Computed values

## interstitial-type O defect near the boundary of non-crystalline HfO2 on non-crystalline In2O3, 3.0 Å into the amorphous HfO2 from interface 2, bonded to 3 Hf + 1 O at charge 0, bonded to 3 Hf at charge -2
TASK results
remark: one site in one model; shallow levels aren't counted
stable charge state at the VBM of amorphous In2O3: 0.00 e
stable charge q with the Fermi energy at the amorphous In2O3 conduction-band edge: -2 e